Calculated properties

- single silver atom on the (211) face of tungsten: GGA-PBEsol shortest adatom–W bond length at the saddle point of the hop with the lowest activation energy 2.75 Å, saddle-point height over the outermost atom of the clean surface, lowest-energy hopping path 1.54 Å, q_Bader at the saddle point of the easiest hop -0.24 e, abs(μ_spin) on the adatom (Hirshfeld, easiest-hop saddle) 0.00 μ_B